{"formula": "RaBaSe2", "sg": "R-3m", "case": "fixed RaSrSe2 cell", "xc": "HSE06 hybrid DFT", "calculated band gap [eV]": 2.79}
{"formula": "NaLaRuH6", "sg": "F-43m", "case": "+6.75% shear, axes [001] and [110]", "xc": "HSE06 hybrid DFT", "calculated band gap [eV]": 3.67}
{"formula": "FePb", "sg": "Cmmm", "xc": "PBEsol+DMFT", "calculated band gap [eV]": 0.00}
{"formula": "MgHgO2", "sg": "R-3m", "case": "under uniaxial strain of +2% in the [1-100] direction, other dimensions fixed", "xc": "DFT (PBEsol)", "calculated band gap [eV]": 1.83}
{"formula": "RbCaSb", "sg": "P4/nmm", "xc": "HSE06 hybrid DFT", "calculated band gap [eV]": 2.11}
{"formula": "Ag2AsS3", "sg": "Imm2", "case": "(100) biaxial strain, ε = -3%", "xc": "TM", "remark": "doubtful: it relaxed to a cell whose proportions differ from the given one's by over 8%", "calculated band gap [eV]": 0.00}
{"formula": "Mg2ZnCdPt2O8", "sg": "Imm2", "case": "ε_[010] = -0.5%, uniaxial", "xc": "HSE06 hybrid DFT", "calculated band gap [eV]": 2.70}
{"formula": "MgCdTe2", "sg": "P-4m2", "case": "at 0.5 GPa", "xc": "HSE06 hybrid DFT", "calculated band gap [eV]": 2.35}
{"formula": "MnFeO3", "sg": "R3", "xc": "r2SCAN meta-GGA", "calculated band gap [eV]": 0.17}
{"formula": "Sr2STe", "sg": "P4/mmm", "xc": "PBEsol+SOC", "calculated band gap [eV]": 1.65}
{"formula": "AgMgRhH6", "sg": "F-43m", "case": "on the lattice of NaMgRhH6", "xc": "TPSSh", "calculated band gap [eV]": 2.93}
{"formula": "VCuAs", "sg": "P4/nmm", "xc": "optB88-vdW", "calculated band gap [eV]": 0.00}